First-principles data

At the r2SCAN meta-GGA level, Nb6CS2 (P21/c) shows a (ρλ)_max (worst transport axis) of 28.9 ×10⁻¹⁶ Ω m².